First-principles data

SiCl2N(CH3)2/ScSi(010) (Sc/Si-terminated, axis convention c < a < b)
functional: rev-vdW-DF2
remark: some starts fell apart, so it may be short-lived
minimum adsorbate–surface N–Sc distance: 2.35 Å
minimum adsorbate–surface Si–Sc distance: 2.73 Å
shortest bond between an Si atom of the adsorbate and an Si atom of the surface: 2.91 Å
minimum adsorbate–surface Cl–Sc distance: 2.75 Å
maximum C-N bond length within the adsorbate: 1.49 Å
d(N–Si) in the adsorbate: 1.86 Å